Computed values

Within optB86b-vdW on r2SCAN geometries, vacancy-mediated migration of tin in cubic zirconium carbide (Fm-3m) (substitutional on the Zr site, paired with V_Zr) (remark: not checked against measurements) is found to have a binding energy of the solute–vacancy pair (positive values mean binding) of 2.57 eV. Within DFT-r2SCAN, wurtzite GaN with Zn on 8.33% of the cation sites and Hf on 8.33% of the cation sites ((0001) film at +2% biaxial strain, one quasi-random Ga40Zn4Hf4N48 cell) (remark: not checked against measurements) is found to have a basal-plane static dielectric constant at fixed strain of 10.85 and a static k value along c at fixed strain of 13.45. Within r2SCAN+rVV10, the band of the Si-O stretch of OH bonded to Si (the higher in wavenumber of 2 such; 2 modes per cell) at the reacting site after the step O-H* + SiMe3(NC4H8) → O-SiMe2(NC4H8)* + CH4 on amorphous SiO2 with 4.1 OH/nm² (simulation cell of 1.5 nm²) (remark: one small patch, and a learned potential made the glass; the product may have lower forms) is found to have an average length of the bonds undergoing the stretching vibration of 1.605 Å, an interatomic force constant along the bond axis, from the Cartesian Hessian of 29.3 eV/Å² and a relative contribution of the named vibration to the band of 73 %. monoclinic P21/c HfO2 co-doped with Ca (6.25%) and Nb (12.5%) on the cation sublattice (unstressed, disorder represented by a single Hf26Nb4Ca2O64 quasirandom cell) was studied in DFT-HSE06, where its average clamped static dielectric constant equals 18.6, its lowest principal static κ at fixed strain equals 15.2, its second-largest principal static permittivity at constant strain equals 19.3 and its highest principal static relative permittivity at constant strain equals 21.1.